First-principles data

- Ga5PSb4 (100) (Imm2), slab thickness = 4.2 Å: HLE17 ionization potential (IP) 6.14 eV
- ZrGeSeTe3 (Cmc2_1), 2D sheet, 1 ML: r²SCAN+D3(BJ)-ATM (remark: doubtful: it includes the strain energy of another functional's geometry) formation energy from the elements -0.64 eV atom⁻¹
- barium magnesium germanide BaMgGe (Pnma): DFT (LDA) (remark: doubtful: it includes the strain energy of another functional's geometry) formation energy from the elements -0.61 eV atom⁻¹
- Pd5Se (C2/m), (010) surface, 10.8 Å film: DFT-HSE06 near-Fermi-level density of states (DOS, window half-width ≈ 0.2 eV) 0.569 states/eV per atom
- rhodium bromide RhBr3 (C2/m), 2D sheet, 2 ML: r²SCAN+D3(BJ) energy of cleavage 0.25 J/m^2
- Y-Pd-Cu-Zn compound Y4PdCu2Zn, (11-20)-oriented film, approximately 7 Å thick, {110} in cubic notation, with silver replacing the outermost copper: DFT (LDA) near-Fermi-level density of states (DOS, window half-width ≈ 0.2 eV) 0.875 states/eV per atom
- zinc oxide ZnO (Pm-3n), neutral oxygen vacancy, supercell size: 24 atoms, chemical potential limit: Zn-rich: DFT-r2SCAN formation enthalpy 1.01 eV
- calcium scandium palladium germanide Ca2ScPd4Ge3 (P-4m2): DFT-r2SCAN lattice constant a 4.200 Å, lattice parameter c 10.93 Å
- CrAu8 (I4/mmm), Pd substituting for Au (next to 10 Au and 2 Cr), 1 in 24: DFT-PBEsol (remark: doubtful) total spin moment ms of the cell 13.28 μB
- hafnium zirconium titanium selenide Hf2ZrTiSe8 (P2), 2D sheet, 2 ML: r²SCAN+D3(BJ) energy of cleavage 0.37 J/m^2
- Co-Ga compound CoGa2 (Cmcm), (001) surface, slab thickness = 12.1 Å: vdW-DF near-Fermi-level density of states (DOS, window half-width ≈ 0.2 eV) 0.557 states/eV per atom
- gallium aluminum nitride GaAl4N5 (I-4), (100) surface, slab thickness = 3.5 Å: rev-vdW-DF2 ionization potential (IP) 5.72 eV